formula & symmetry & system & method & remark & result \\
\hline
Ba$_3$SrO$_4$ & Cmmm, #65 & La on the Sr site, in the growth limit that most favours this defect & r2SCAN with HSE06 band edges & further charges may be stable & ΔH$_f$ (E$_F$ = E$_{VBM}$ + E$_g$/2) -1.67 eV \\
wurtzite aluminum nitride & P6$_3$mc, #186 & pair made of B on the Al site and C on the N site & DFT (r2SCAN) & - & (0/2+) level relative to the valence band maximum 0.48 eV; acceptor ionization energy (−/0) 1.51 eV \\